First-principles data

- WMo4 (R-3m): HSE calculated band gap 0.00 eV